Calculated properties

BLYP predicts that InGaAl2N4 (P3m1) has an average electron effective mass of 0.22 m_0.
DFT (PBEsol) gives MnVAs2Br2 (Pm) a net magnetic moment μ of 0.7 μB/atom.
DFT (PBEsol) gives SnSi5C6 (P3m1) (-3% uniaxial strain along [0001]) a mean transverse strain ε_trans of 0.404 %.
DFT-LDA gives Zn4SSe2Te (I-4) an average electron effective mass of 0.08 m_0.